Q: What does DFT (LDA) give for Hf₅Zr₂N₇ [R-3m]?
A: The density of states within about 0.4 eV of the Fermi level is 0.304 states/eV per atom.

Task: estimate the DFT-PBE result for L10 AuCu.
Answer: density of states within about 0.4 eV of the Fermi level 0.295 states/eV per atom

Q: What does DFT-PBEsol give for SrCa₃Si₈ [C222] (remark: doubtful)?
A: The density of states within about 0.4 eV of the Fermi level is 0.275 states/eV per atom.

Q: What does DFT-r2SCAN give for TiNbGe₄ [F222]?
A: The density of states within about 0.4 eV of the Fermi level is 0.339 states/eV per atom.

Task: estimate the DFT-PBE result for a neutral W vacancy (site 2 of 2) in W3MoSi8 [P2/m] (24-atom cell).
Answer: density of states within about 0.4 eV of the Fermi level 0.122 states/eV per atom

Q: What does DFT-PBEsol give for Cd₃SSe₂ [P-3m1] (remark: doubtful)?
A: The density of states within about 0.4 eV of the Fermi level is 0.152 states/eV per atom.

Q: What does DFT-PBEsol give for a Nb-for-Ti substitution (NbTi) in TiOsP [P-62m] (16.7% Nb substitution)?
A: The density of states within about 0.4 eV of the Fermi level is 0.588 states/eV per atom.

Task: estimate the DFT-PBE result for WGeSi [P4/mmm].
Answer: density of states within about 0.4 eV of the Fermi level 0.201 states/eV per atom

Task: estimate the DFT-PBEsol result for a Sr-for-Y substitution (SrY) in YNi₅ [P6/mmm] (site fraction 1/6).
Answer: density of states within about 0.4 eV of the Fermi level 1.248 states/eV per atom, spin polarisation near the Fermi level -24.94 % and largest spin moment on one atom 0.333 μB

Task: estimate the PBE+D3(BJ) result for Br substituting for Te (next to 3 V) in WVS2Te2 [P3m1] (1 in 8) (remark: doubtful).
Answer: density of states within about 0.4 eV of the Fermi level 0.351 states/eV per atom and spin polarisation near the Fermi level -22.28 %

Task: estimate the DFT-PBE result for Hf₂Nb₄B₃C₂ [C2].
Answer: density of states within about 0.4 eV of the Fermi level 0.366 states/eV per atom and energy of mixing from Hf2Nb4C5 and Hf2Nb4B5 in the C2 structure -6.837 meV/atom

Task: estimate the DFT (LDA) result for an As-for-Ge substitution (AsGe) in Ta₆SnGe [Pm-3] (site fraction 1/4) (remark: doubtful).
Answer: density of states within about 0.4 eV of the Fermi level 0.837 states/eV per atom

Q: What does DFT-PBEsol give for a neutral missing Al atom (VAl) (site 7 of 8) in Ti₃MoAl₈ [Imm2] (supercell of 24 atoms)?
A: The density of states within about 0.4 eV of the Fermi level is 0.563 states/eV per atom.

Q: What does optB86b-vdW give for a P-for-Si substitution (PSi) (site 2 of 2) in SnGe₅Si₂ [P3m1] (site fraction 1/8)?
A: The density of states within about 0.4 eV of the Fermi level is 0.149 states/eV per atom.

Task: estimate the DFT-PBE result for Hf2CN [P4/mmm].
Answer: density of states within about 0.4 eV of the Fermi level 0.206 states/eV per atom

Task: estimate the rev-vdW-DF2 result for Ba substituting for Ac (8-fold site) in LiAc4HgGe2 [R-3m] (6.25% Ba).
Answer: density of states within about 0.4 eV of the Fermi level 0.862 states/eV per atom

Task: estimate the DFT-PBEsol result for a Zr-for-Ti substitution (ZrTi) (site 2 of 4) in Ti₇CN₆ [R-3m] (4.76% Zr substitution).
Answer: density of states within about 0.4 eV of the Fermi level 0.378 states/eV per atom

Q: What does DFT-r2SCAN give for a neutral W vacancy in WN [P63mc] (36-atom cell)?
A: The density of states within about 0.4 eV of the Fermi level is 0.560 states/eV per atom.

Task: estimate the DFT-PBEsol result for a neutral C-on-Ge antisite defect (CGe) in Si₄GeC₃ [P-43m] (supercell of 32 atoms).
Answer: density of states within about 0.4 eV of the Fermi level 0.077 states/eV per atom

Q: What does revPBE give for the (100) surface of PtIrSi2 [Pmn21] (5.3 Å film)?
A: The density of states within about 0.4 eV of the Fermi level is 0.423 states/eV per atom.

Q: What does DFT-PBEsol give for a Ti-for-Y substitution (TiY) in YNi₂B₂C [I4/mmm] (site fraction 1/5)?
A: The density of states within about 0.4 eV of the Fermi level is 0.436 states/eV per atom.

Task: estimate the DFT-PBEsol result for a neutral missing Si atom (VSi) in Ti₃Co₃GeSi₂ [P31m] (supercell of 27 atoms).
Answer: density of states within about 0.4 eV of the Fermi level 0.726 states/eV per atom

Task: estimate the LAK result for Na₄CaCS [P-6m2].
Answer: density of states within about 0.4 eV of the Fermi level 0.093 states/eV per atom

Task: estimate the DFT-PBE result for Fe substituting for Ni in Ru3Ni [P-6m2] (under +1% of biaxial strain in the (0001) plane, 1 in 9).
Answer: density of states within about 0.4 eV of the Fermi level 1.059 states/eV per atom, spin polarisation near the Fermi level -4.32 %, net spin moment of the cell 3.439 μB and largest spin moment on one atom 2.615 μB